DFT results

Within r²SCAN, ordered Mg$_{0.25}$Zn$_{0.75}$O (space group Pmm2) (uniaxially strained by -1.6% along [100]) is found to have a strain-induced change in total energy of 1.242 meV/atom and a uniaxial stress (tension positive) of -2.009 GPa.
Fe$_{3}$Pt$_{2}$Ni$_{3}$ (space group Pmmm) (shear strain of +4.5% between the [100] and [010] directions) was studied in EAM (force field), where its strain-induced change in total energy equals 6.446 meV/atom and its shear component of the stress tensor equals 3.953 GPa.
GaAlAsSb (space group R3m) (-3% (0001) biaxial strain) was studied in PET-MAD-S 1.6 (machine-learned potential), where its strain-induced change in total energy equals 20.02 meV/atom and its average of the two in-plane principal stresses (tension taken as positive) equals -4.328 GPa.
In$_{2}$GaSb$_{2}$Bi (space group Imm2) (uniaxially strained by -1.5% along [001]) was studied in GGA-PBEsol, where its strain-induced change in total energy equals 0.873 meV/atom and its uniaxial stress (tension positive) equals -0.498 GPa.
Within PET-OMat-S (machine-learned potential), Nb$_{4}$VN$_{5}$ (space group P$\bar{6}$m2) (+2% (0001) biaxial strain) is found to have a strain-induced change in total energy of 17.24 meV/atom and an average of the two in-plane principal stresses (tension taken as positive) of 12.52 GPa.
Ge$_{2}$Sb$_{2}$S$_{5}$ (space group Cm) (-1% (001) biaxial strain) was studied in r²SCAN, where its strain-induced change in total energy equals 1.604 meV/atom and its average of the two in-plane principal stresses (tension taken as positive) equals -1.007 GPa.
Within MACE-MPA-0 (machine-learned potential), RuIr3O8 (space group R-3) (-2.4% biaxial strain in the (0001) plane, other dimensions held) is found to have a strain-induced change in total energy of 23.90 meV/atom and an average of the two in-plane principal stresses (tension taken as positive) of -16.69 GPa.
stannite Ag$_{2}$ZnSnTe$_{4}$ (uniaxially strained by -3% along [001]) was studied in MACE-MPA-0 (machine-learned potential), where its strain-induced change in total energy equals 1.803 meV/atom and its uniaxial stress (tension positive) equals -0.552 GPa.
Within GFN1-xTB (tight binding), 3R-WS$_{2}$ (space group R3m) (uniaxially strained by -0.8% along [11$\bar{2}$0]) is found to have a strain-induced change in total energy of 0.677 meV/atom and a uniaxial stress (tension positive) of -1.612 GPa.
SnGeSTe (space group R3m) (shear strain of +1.12% between the [1$\bar{1}$00] and [0001] directions) was studied in r2SCAN+rVV10, where its strain-induced change in total energy equals 0.355 meV/atom and its shear component of the stress tensor equals 0.384 GPa.
CoNiSi$_{4}$ (space group P4/mmm) (-4.5% (001) biaxial strain) was studied in SevenNet-0 (machine-learned potential), where its strain-induced change in total energy equals 9.791 meV/atom and its average of the two in-plane principal stresses (tension taken as positive) equals -3.286 GPa.
BaCaMn2Bi4 (space group P4mm) (-1% biaxial strain in the (100) plane) was studied in SevenNet-l3i5 (machine-learned potential) (remark: not the ground state), where its strain-induced change in total energy equals 0.940 meV/atom and its average of the two in-plane principal stresses (tension taken as positive) equals -0.515 GPa.
Hf$_{2}$ZrWC$_{4}$ (space group C2/m) (-1% (100) biaxial strain) was studied in SevenNet-l3i5 (machine-learned potential), where its strain-induced change in total energy equals 3.510 meV/atom and its average of the two in-plane principal stresses (tension taken as positive) equals -4.680 GPa.
Rh2O3(II)-type In$_{2}$O$_{3}$ (shear strain of +6.75% between the [010] and [100] directions) was studied in MACE-MPA-0 (machine-learned potential), where its strain-induced change in total energy equals 12.92 meV/atom and its shear component of the stress tensor equals 4.771 GPa.
Within MACE-MPA-0+D3(BJ) (machine-learned potential), 1T-HfSe$_{2}$ (-1.5% (0001) biaxial strain) is found to have a strain-induced change in total energy of 4.341 meV/atom and an average of the two in-plane principal stresses (tension taken as positive) of -1.999 GPa.
ordered In$_{0.5}$Al$_{0.5}$P (space group P3m1) (+2% (11$\bar{2}$0) biaxial strain) was studied in GGA-PBEsol, where its strain-induced change in total energy equals 8.255 meV/atom and its average of the two in-plane principal stresses (tension taken as positive) equals 2.890 GPa.
TiCoSi (space group P$\bar{6}$2m) (-3.6% equibiaxial strain in (11$\bar{2}$0), other strain components zero) was studied in GGA-PBE (remark: doubtful), where its strain-induced change in total energy equals 51.72 meV/atom.
ordered Si$_{0.5}$Ge$_{0.5}$ (space group Ama2) (uniaxially strained by +0.8% along [100]) was studied in GGA-PBEsol, where its strain-induced change in total energy equals 0.613 meV/atom and its uniaxial stress (tension positive) equals 1.122 GPa.
Within GFN1-xTB (tight binding), ordered Ge$_{0.25}$Si$_{0.75}$ (space group P3m1) (+2.4% equibiaxial strain in (0001), other strain components zero) is found to have a strain-induced change in total energy of 14.48 meV/atom and an average of the two in-plane principal stresses (tension taken as positive) of 3.946 GPa.
hexagonal CdS (+1.6% equibiaxial strain in (0001), other strain components zero) was studied in Stillinger-Weber (force field), where its strain-induced change in total energy equals 5.923 meV/atom and its average of the two in-plane principal stresses (tension taken as positive) equals 2.320 GPa.
Within PET-MAD-S 1.6+D3(BJ) (machine-learned potential), InNbC2 (space group P63mc) (-1.5% biaxial strain in the (0001) plane) is found to have a strain-induced change in total energy of 3.747 meV/atom and an average of the two in-plane principal stresses (tension taken as positive) of -2.679 GPa.
Within LDA, Ga$_{2}$AlAs$_{2}$Sb (space group Cm) (shear strain of +0.75% between the [001] and [010] directions) is found to have a strain-induced change in total energy of 0.159 meV/atom and a shear component of the stress tensor of 0.276 GPa.
CuZnSe$_{2}$ (space group R3m) (-2% (0001) biaxial strain) was studied in PET-OMat-S (machine-learned potential), where its strain-induced change in total energy equals 4.753 meV/atom and its average of the two in-plane principal stresses (tension taken as positive) equals -1.690 GPa.
Within GGA-PBEsol, La-123 (Ba$_{2}$LaCu$_{3}$O$_{7}$) (+1% (001) biaxial strain) (remark: doubtful) is found to have a strain-induced change in total energy of 1.883 meV/atom and an average of the two in-plane principal stresses (tension taken as positive) of 2.648 GPa.
h-BN (space group P6$_{3}$/mmc) (uniaxially strained by +2% along [11$\bar{2}$0]) was studied in GFN1-xTB (tight binding), where its strain-induced change in total energy equals 8.577 meV/atom and its uniaxial stress (tension positive) equals 14.79 GPa.
KLiTa$_{2}$O$_{6}$ (space group R3) (+0.75% (0001) biaxial strain) was studied in GGA-PBEsol, where its strain-induced change in total energy equals 0.488 meV/atom and its average of the two in-plane principal stresses (tension taken as positive) equals 1.250 GPa.
Within PET-OMAD-S (machine-learned potential), CdHg2Te3 (space group C2) (+1.5% uniaxial strain along [100]) is found to have a strain-induced change in total energy of 0.674 meV/atom and a uniaxial stress (tension positive) of 0.483 GPa.
Ni$_{3}$Sn$_{2}$Bi$_{2}$ (space group Cm) (uniaxially strained by -2% along [100]) was studied in SevenNet-0 (machine-learned potential), where its strain-induced change in total energy equals 1.349 meV/atom and its uniaxial stress (tension positive) equals -1.109 GPa.
RbW$_{2}$O$_{6}$ (space group Fm$\bar{3}$m) (-3% (001) biaxial strain) was studied in SevenNet-l3i5 (machine-learned potential), where its strain-induced change in total energy equals 43.46 meV/atom and its average of the two in-plane principal stresses (tension taken as positive) equals -18.32 GPa.
RhCu$_{2}$Al$_{6}$ (space group C2/m) (uniaxially strained by +1% along [100]) was studied in PET-OMat-S (machine-learned potential), where its strain-induced change in total energy equals 0.607 meV/atom and its uniaxial stress (tension positive) equals 1.173 GPa.
WTiCN (space group P-3m1) (-1.5% biaxial strain in the (0001) plane) was studied in SevenNet-l3i5 (machine-learned potential), where its strain-induced change in total energy equals 10.33 meV/atom and its average of the two in-plane principal stresses (tension taken as positive) equals -11.41 GPa.
In$_{7}$NP$_{6}$ (space group Imm2) (shear strain of +3.6% between the [010] and [001] directions) was studied in GFN1-xTB (tight binding), where its strain-induced change in total energy equals 3.345 meV/atom and its shear component of the stress tensor equals 1.183 GPa.